DFT results

When a (10-10)-oriented ZrCu<sub>2</sub>Sn surface in #194 (7.4 Å thick film) is calculated with DFT-PBEsol, the surface energy is 1.90 J/m². We ran DFT-PBEsol on a (100)-oriented SrBe<sub>2</sub>P<sub>2</sub> surface in #139 (9.1 Å thick film) and found that its surface energy is 1.16 J/m². We ran DFT-HSE06 on a (110)-oriented CoCu<sub>3</sub>Al<sub>4</sub> surface in #123 (10.3 Å thick film) (remark: doubtful: it includes the strain energy of another functional's geometry) and found that its surface energy is 1.19 J/m². We ran DFT-HSE06 on a (10-11)-oriented Ti<sub>2</sub>SnO<sub>6</sub> surface in #162 (12.4 Å thick film) and found that its surface energy is 0.81 J/m². When a (10-10)-oriented Zr<sub>3</sub>NiCu<sub>2</sub>Al<sub>3</sub> surface in #189 (16.9 Å thick film) is calculated with DFT-PBEsol, the surface energy is 2.21 J/m². When the (110) surface of TiFe2Si in Fm-3m (8.0 Å film) is calculated with DFT (LDA) (remark: doubtful: it includes the strain energy of another functional's geometry), the surface energy is 3.08 J/m². When a (010)-oriented Au<sub>7</sub>Ag<sub>5</sub> surface in #12 (8.6 Å thick film) is calculated with DFT (LDA) (remark: doubtful: it includes the strain energy of another functional's geometry), the surface energy is 1.73 J/m². When a (001)-oriented PtSbAs surface in #14 (6.3 Å thick film) is calculated with DFT (LDA) (remark: doubtful: it includes the strain energy of another functional's geometry), the surface energy is 1.05 J/m². When a (10-10)-oriented AuIn surface in #194 (14.9 Å thick film) is calculated with HISS+SOC (remark: doubtful: it includes the strain energy of another functional's geometry), the surface energy is 0.66 J/m². When a (100)-oriented MgCd<sub>2</sub>O<sub>3</sub> surface in #36 (15.8 Å thick film) is calculated with DFT-PBEsol, the surface energy is 0.93 J/m². When the (110) surface of CaMgLaAg in P4mm (10.6 Å film) is calculated with PET-MAD-S 1.6 (machine-learned potential), the surface energy is 0.73 J/m². When a (100)-oriented Ag<sub>2</sub>CdSiS<sub>4</sub> surface in #121 (8.3 Å thick film) is calculated with SCAN+rVV10 (remark: doubtful: it includes the strain energy of another functional's geometry), the surface energy is 0.90 J/m². When a (10-10)-oriented ordered Ba<sub>2</sub>Si<sub>0.5</sub>Ge<sub>0.5</sub> surface in #166 (9.6 Å thick film) is calculated with HISS+SOC (remark: doubtful: it includes the strain energy of another functional's geometry), the surface energy is 0.41 J/m². We ran PET-OMAD-S (machine-learned potential) on the (110) surface of ZrTi2Nb2N5 in I4mm (4.4 Å film) and found that its surface energy is 1.18 J/m². When a (010)-oriented HfZr<sub>2</sub>TiO<sub>8</sub> surface in #44 (10.1 Å thick film) is calculated with DFT-HSE06 (remark: doubtful: it includes the strain energy of another functional's geometry), the surface energy is 1.07 J/m². When a (0001)-oriented Cu<sub>3</sub>Si surface in #194 (10.2 Å thick film) is calculated with PBEsol+D3(BJ)-ATM, the surface energy is 2.01 J/m². When a (110)-oriented Hf<sub>2</sub>CrIn surface in #123 (9.2 Å thick film) is calculated with PET-OMat-S (machine-learned potential), the surface energy is 1.68 J/m². We ran PET-OMat-S (machine-learned potential) on the (100) surface of CaCo2Si2N in I4/mmm (3.7 Å film) and found that its surface energy is 1.66 J/m². We ran r2SCAN+rVV10 on a (001)-oriented VSi<sub>2</sub>O<sub>6</sub> surface in #15 (5.0 Å thick film) (remark: doubtful: it includes the strain energy of another functional's geometry) and found that its surface energy is 1.77 J/m². When a (110)-oriented Ti<sub>3</sub>Ru<sub>2</sub> surface in #123 (8.6 Å thick film) is calculated with vdW-DF-cx (remark: doubtful: it includes the strain energy of another functional's geometry), the surface energy is 2.78 J/m². We ran DFT-PBEsol on the (110) surface of Tl2S2Te in Cmc21 (5.9 Å film) and found that its surface energy is 0.22 J/m². When a (110)-oriented CaMgAuIn surface in #12 (8.2 Å thick film) is calculated with HSE12s+SOC (remark: doubtful: it includes the strain energy of another functional's geometry), the surface energy is 0.95 J/m². When a (101)-oriented Rh<sub>5</sub>Zn<sub>4</sub>Si surface in #123 (8.7 Å thick film) is calculated with DFT-HSE06 (remark: doubtful: it includes the strain energy of another functional's geometry), the surface energy is 2.13 J/m². When a (010)-oriented Ca<sub>2</sub>HfPbO<sub>6</sub> surface in #14 (8.7 Å thick film) is calculated with r2SCAN+rVV10 (remark: doubtful: it includes the strain energy of another functional's geometry), the surface energy is 1.51 J/m².